Simulation summary

| Formula | Symmetry | Case | Method | Remark | Computed band gap [eV] |
|---|---|---|---|---|---|
| Sn5CdTe6 | C2/m | - | WC | - | 0.00 |
| tantalum cobalt silicide (TaCoSi) | P4/nmm | - | PBEsol | - | 0.00 |
| strontium iron sulfide (SrFe2S6) | P-31m | - | mTASK | - | 0.00 |
| intermetallic NbTa2Pt2Al4 | C222 | at 4 GPa | PBEsol+DMFT | - | 0.00 |
| barium platinum oxide (BaPt4O8) | R-3m | - | SCAN | doubtful: a missing or small moment may come from starting with too little spin, or none | 0.00 |
| TlCu3Se2 | C2/m | - | vdW-DF-cx | - | 0.23 |
| RuPtAl2 | Fmm2 | - | PBEsol+DMFT | - | 0.00 |
| zinc thallium iron oxide (Zn3TlFeO6) | R3m | - | EV93 | - | 0.00 |
| intermetallic V2IrRh | Cmmm | +1.8% shear strain between [100] and [001] | HSE06 | - | 0.00 |
| C22H24S2 | P-1 | at 1.5 GPa | HSE06+D3 | - | 3.37 |
| Ga2InAs2Sb | P3m1 | - | HSE06 | - | 0.00 |
| indium aluminum arsenide (InAl2As3) | Imm2 | +2% uniaxial strain along [001], other dimensions held | HSE06@PBE | - | 1.63 |